Formula  System  Functional  Remark  Quadrupole coupling C_Q of ¹⁷O [MHz]
amorphous Ga-Zn oxide (Ga:Zn = 2:1)  O atom (bonded to 3 Ga and 1 Zn; to 2 Ga and 1 Zn without the defect; 3.88 Å from the defect) at interstitial H (charge -1; as a hydroxyl; nearest metals Ga at 2.5 Å, Ga at 2.7 Å, Ga at 3.1 Å, Ga at 3.3 Å and Ga at 3.3 Å)  HSE06 on r2SCAN geometries  such values missed their lab check; a learned potential made the glass; metals trap two of the electrons; includes a lasting rearrangement of the glass; the sign means little, as η is near 1  -3.19
amorphous multicomponent oxide with In, Ga and Zn cations in a mole ratio of 4:1:1  O atom (bonded to 1 In, 1 Ga and 2 Zn at 1.90 to 2.14 Å), pristine, quenched model 7  r2SCAN with semicore states  such values missed their lab check; a learned potential made the glass  2.94